crystal, space group, system, theory, result
GaAl₃N₄, "P-43m, cubic", "biaxial ε∥ = -2%, (001) plane", DFT (PBE), static permittivity 8.9
LuBiSc₂O₆, "P4/mmm, tetragonal", -, DFT (PBEsol), mean electron mass 0.28 electron masses
NbCoAl₂, "P4/mmm, tetragonal", FM, DFT (r2SCAN), net moment 0.46 μB per atom
RbLiTa₂O₆, "Cmmm, orthorhombic", lattice fixed to that of KLiTa₂O₆, HSE06@PBE, calculated smallest direct gap 4.076 eV
TlIn, "P4/mmm, tetragonal", -, PET-MAD-S 1.6 (machine-learned potential), energy relative to the R-3m order -2.358 meV/atom
HfTiS₄, -, "freestanding sheet, +3% in-plane biaxial strain", hybrid DFT (HSE06), calculated band gap 1.54 eV
Ge6Si5C, P3m1, -1.6% biaxial strain in the (11-20) plane, DFT (PBEsol), strain normal to the (11-20) plane 0.985 %
alpha-Ag₃VO₄, -, "biaxial ε∥ = +1.5%, (001) plane", PET-MAD-S 1.6 (machine-learned potential), "energy relative to the unstrained cell 1.219 meV/atom; mean in-plane stress, positive in tension 0.835 GPa"